compound  case  functional  remark  surface reaction barrier starting from the adsorbed state [eV]
clean Ru(0001)  reaction Ru(EtCp)(dmpd) → C14H19Ru* + H* (by C-H scission; Ru(EtCp)(dmpd) = (2,4-dimethylpentadienyl)(ethylcyclopentadienyl)ruthenium), surface cell area 1.01 nm²  RPBE//r2SCAN+rVV10  r2SCAN+rVV10 missed its lab check on barriers; a lower path may exist; crowded by its periodic images; the adsorbed molecule has a nearly broken bond  0.75